Simulation summary

compound, space group, system, method, remark, result
"α-quartz SiO2(0001) with 9.7 geminal silanols per nm², after replacing 9.7 OH per nm² by Cl", -, "reaction OH(surface) + 1/2 Cl2(g) → Cl(surface) + 1/2 O2(g) + 1/2 H2(g), 1.44 nm² cell", r2SCAN+rVV10, "not checked against measurements; a rebuilt layer, which a real surface needn't reach", average ΔE of reaction over the coverage range from zero to the present coverage 2.08 eV
a-InGaZnO (In:Ga:Zn = 1:2:1), -, "O atom (bonded to 2 In and 1 Ga at 1.83 to 2.09 Å), defect-free, melt-quenched sample 1", HSE06 on r2SCAN geometries, such values missed their lab check; a learned potential made the glass, C_Q(¹⁷O) 5.50 MHz
monoclinic HfO2, P21/c, Re on Hf's site, DFT-r2SCAN, -, "shortest Re–O bond length, q = -1 2.02 Å; Δr(Re) from the lattice site, q = -1 0.20 Å; shortest Re–O bond length, q = -3 2.08 Å; Δr(Re) from the lattice site, q = -3 0.68 Å"
first transition state in the aqueous cleavage of the Ge-O bond of Ge(OH)3-OSi(OH)3 (a cluster model of SiGe's oxide) by HF with H3O⁺, -, "3 further explicit waters, etchant at 1 mol/L, its parts already together, associative path; at this point: Ge-F forms and H transfer", ωB97M-V/SMD//B3LYP-D4, -, Ge(central)–O(leaving) Wiberg index 0.71; intrinsic atomic orbital (IAO) charge on the Ge center 1.79 e; net atomic charge of the leaving O from IAO population analysis -0.97 e; Wiberg bond order (WBO) of the forming germanium–fluorine bond 0.16
gaseous AsH2(NMe2), -, name: (dimethylamino)arsine, binary-encounter-Bethe (BEB) theory on Hartree-Fock orbitals with an ωB97M-V threshold, not checked against measurements, total electron ionization (EI) cross-section maximum 12.4 Å²; peak position of the electron-impact ionization cross section 70 eV
isolated neutral Fe–Hf diatomic system, -, "lowest state found, E(AB) − E(A) − E(B)", scalar-relativistic Hartree-Fock, "not checked against measurements; lacks spin-orbit coupling, which matters here", interatomic potential at 1.6 Å 10.33 eV; interatomic potential at 1.8 Å 5.807 eV
amorphous Al2O3 with 7.2×10¹⁴ OH/cm², -, "reaction O-H* + MoOCl4 → O-MoOCl3* + HCl at a full inhibitor layer of aniline (bound by aniline + OH* → C6H6N* + H2O; 4.5 per nm²), less one molecule per cell,, lateral cell area: 1.11 nm²", optB88-vdW//r2SCAN+rVV10, not checked against measurements; one patch of a glass that a learned potential made; the slab has a lower form, ΔE_rxn (separated reactants → separated products) 0.74 eV
pristine (100) surface of TiN, -, "reaction C2H5O* + H2O → EtOH + OH* at a full inhibitor layer of ethanol (bound by EtOH → C2H5O* + ½ H2; 6.7 per nm²), lateral cell area: 1.78 nm²", RPBE//r2SCAN+rVV10, r2SCAN+rVV10 missed its lab check on layers' densities and losses; the reference surface relaxed to a lower form, activation barrier relative to the adsorbed state 0.19 eV; transition-state energy relative to the separated reactants 0.06 eV; ΔE_rxn (separated reactants → adsorbed products) 0.04 eV; ΔE_rxn (separated reactants → separated products) -0.32 eV; by-product desorption energy -0.37 eV